Compound & Space group & Case & Functional & Remark & Surface energy per unit area [J/m^2] \\
\hline
As₂In₅N₂P (100) & Imm2 & slab thickness = 3.9 Å & SevenNet-0 (machine-learned potential) & - & 0.41 \\
Ba4AsP & P4/mmm & (101) surface, 13.2 Å film & PBEsol & - & 0.40 \\
Al₂Au₅Zn₂ (010) & C2/m & slab thickness = 8.7 Å & GAM & doubtful: it includes the strain energy of another functional's geometry & 0.76 \\
HHfN (110) & F4̄3m & slab thickness = 7.0 Å & PET-OMAD-S+D3(BJ) (machine-learned potential) & - & 2.21 \\
HfIr₂Mg (110) & P4/mmm & slab thickness = 11.4 Å & r²SCAN & - & 2.18 \\
FeSbZr (101̄0) & P6₃mc & slab thickness = 11.2 Å & HSE06 & doubtful: it includes the strain energy of another functional's geometry & 1.17 \\
BrCsO₃ (112̄0) & R3m & slab thickness = 16.1 Å & HISS+SOC & doubtful: it includes the strain energy of another functional's geometry & 0.15 \\
Cu₂LaSbSn (110) & P4/nmm & slab thickness = 4.4 Å & r²SCAN & doubtful: the cells may differ in a second way, such as a distortion that only some of them made, so their differences needn't come from the stated change & 0.84 \\
BiLiSr (100) & Pnma & slab thickness = 16.2 Å & PBEsol & doubtful: the cells may differ in a second way, such as a distortion that only some of them made, so their differences needn't come from the stated change & 0.83 \\
In3As2Sb & Cmc21 & (110) surface, 8.6 Å film & HISS & doubtful: it includes the strain energy of another functional's geometry & 0.47 \\
CoNiAs & F-43m & (110) surface, 9.5 Å film & HSE06 & doubtful: it includes the strain energy of another functional's geometry & 1.37 \\
AsTe₂Tl (112̄0) & R3m & slab thickness = 10.4 Å & LDA & doubtful: it includes the strain energy of another functional's geometry & 0.39 \\
ordered Cd₀.₅Zn₀.₅Te (110) & Pmc2₁ & slab thickness = 3.8 Å & PET-OMAD-S (machine-learned potential) & - & 0.23 \\
CuHg2BS4 & I-4 & (100) surface, 13.6 Å film & r²SCAN & - & 0.61 \\
La₄SSbSe₂ (110) & Imma & slab thickness = 6.1 Å & HSE06 & doubtful: it includes the strain energy of another functional's geometry & 0.49 \\
Al₃Ni₂Pd (101) & P4/mmm & slab thickness = 13.8 Å & optB86b-vdW & doubtful: it includes the strain energy of another functional's geometry & 2.20 \\
scandium monotelluride (ScTe) & P6₃/mmc & (112̄0) surface plane, slab thickness = 10.2 Å & r²SCAN & - & 0.72 \\
beryllium dihydride (BeH₂) & I4̄2d & (110) surface plane, slab thickness = 11.1 Å & PBEsol+D3 & - & 1.20 \\
alpha′-Ag₃In (111) & Pm3̄m & slab thickness = 7.2 Å & optB86b-vdW & doubtful: it includes the strain energy of another functional's geometry & 0.89 \\
Te₄Ti₅ (110) & I4/m & slab thickness = 14.3 Å & PBEsol & - & 0.52 \\
AlCoCu₅ (100) & I4mm & slab thickness = 6.5 Å & SevenNet-0 (machine-learned potential) & - & 1.62 \\
Y3Pd2Ga3Ge & P-62m & (10-10) surface, 6.4 Å film & r²SCAN & - & 1.40 \\
Ba₂Ga₃Si (112̄0) & P6̄m2 & slab thickness = 8.6 Å & SevenNet-l3i5 (machine-learned potential) & - & 0.53 \\
CoPt2Ni & P4/mmm & (110) surface, 7.5 Å film & SevenNet-l3i5 (machine-learned potential) & - & 2.13 \\
C₂SSc₄Se (112̄0) & P6̄m2 & slab thickness = 3.4 Å & HSE06 & doubtful: it includes the strain energy of another functional's geometry & 1.19 \\
ClHNiO (112̄0) & P6₃mc & slab thickness = 6.6 Å & HISS & doubtful: it includes the strain energy of another functional's geometry & 0.39 \\
Ag₃SiTe₄ (010) & Pmn2₁ & slab thickness = 7.6 Å & HSE06 & doubtful: it includes the strain energy of another functional's geometry & 0.11 \\
Au2AgAl & P4/mmm & (110) surface, 6.6 Å film & r²SCAN & - & 0.95 \\
ordered InP₀.₅Sb₀.₅ (110) & Amm2 & slab thickness = 3.6 Å & PBEsol & - & 0.37 \\
Ge₂Pt₂Zn (101̄0) & P3̄m1 & slab thickness = 11.2 Å & LDA & doubtful: it includes the strain energy of another functional's geometry & 1.56 \\
beryllium diphosphide (BeP₂) & P2₁/c & (001) surface plane, slab thickness = 3.4 Å & HSE06 & - & 0.87 \\
Ta4Mo3 & C2/m & (100) surface, 15.2 Å film & vdW-DF3-opt1 & doubtful: it includes the strain energy of another functional's geometry & 3.19 \\